1. Ca2TiGeO6 in I4/m: MS2 formation enthalpy -2.92 eV/atom
2. CsHg in P-1: r2SCAN cell length a 7.290 angstrom, b 7.592 angstrom, cell length c 7.685 angstrom, crystal density 5.673 g/cm3, mean nearest-neighbour (NN) spacing 3.464 angstrom, minimum distance from Hg to any other atom 3.025 angstrom; vs lab value: density 5.91 g/cm³ (KHg type, triclinic)
3. WN in P63mc, +0.8% biaxial strain in the (0001) plane: r2SCAN electronic DOS in a window of about ±0.4 eV centered on the Fermi energy 0.351 states/eV per atom, average of the two in-plane principal stresses (tension taken as positive) 5.025 GPa
4. Ga2Al3P5 in R3m: GFN1-xTB (tight binding) V/N 21.8 Å3/atom
5. Co2NiAl in Fm-3m, +1.6% uniaxial strain along [111]: PBEsol+DMFT highest long-lived on-site d-electron moment in the paramagnetic (PM) phase 0.574 Bohr magnetons, instantaneous d-shell moment (maximum over sites) 1.472 Bohr magnetons, m*/m_band 2.011
6. Rh2Pt2Ni3Al7 in P4/mmm: MS-PBEl electronic DOS in a window of about ±0.4 eV centered on the Fermi energy 0.363 states/eV per atom
7. Ca2IrInO6 in C2/m: MACE-MPA-0 (machine-learned potential) K0 135 GPa
8. TiCl3, sheet, +1% uniaxial strain along the shortest lattice vector: PBEsol (remark: doubtful) EA 4.91 eV
9. Rh5MgAl4 in P4/mmm: PET-OMat-S (machine-learned potential) (remark: without LO-TO splitting) top zone-centre optical mode 386 1/cm
10. BaSrCa2S8 in P422: PBEsol+D3 (remark: doubtful: it includes the strain energy of another functional's geometry) formation enthalpy -1.67 eV/atom
11. KCuMnCl6 in P312: PBEsol+DMFT highest long-lived on-site d-electron moment in the paramagnetic (PM) phase 4.134 Bohr magnetons, instantaneous d-shell moment (maximum over sites) 4.228 Bohr magnetons
12. AgZn2GaO4 in Fmm2: r2SCAN V/N 12.7 Å3/atom
13. RuNiCu in Imm2: SCAN V/N 11.7 Å3/atom
14. Fe5Al4Ge in P4/mmm: r2SCAN magnetic moment per atom 0.37 μB per atom
15. GaAlNBi in Pmn21: rev-vdW-DF2 formation enthalpy -0.17 eV/atom
16. MgLa2SiO6 in R-3: HSE06 V/N 11.0 Å3/atom